Computed values

Within LAK on r2SCAN geometries, an O atom (bonded to 1 In, 1 Ga and 1 Zn; to 1 In, 1 Ga and 2 Zn without the defect; 3.47 Å from the defect) at an O vacancy holding one H (charge +1; as H on metal; the missing O was bonded to 1 In and 2 Zn; nearest metals Zn at 1.8 Å, In at 2.2 Å, Zn at 2.3 Å, In at 2.8 Å and Ga at 3.1 Å) in amorphous InGaZnO4 (cooled at 270 K/ps) (remark: such values missed their lab check; a learned potential made the glass; includes a lasting rearrangement of the glass) is found to have an electric quadrupole coupling constant C_Q of the O-17 nucleus of 3.56 MHz.